Calculated properties

formula & symmetry & theory & result \\
\hline
Y5Si2Te & I4/mcm & r²SCAN & formation energy -0.87 eV/atom \\
ScFe$_6$Si$_6$ (scandium iron silicide) & P6/mmm & r²SCAN & imaginary dielectric function ε$_2$ (interband only) at 3 eV 14; imaginary dielectric function ε$_2$ (interband only) at 5 eV 13 \\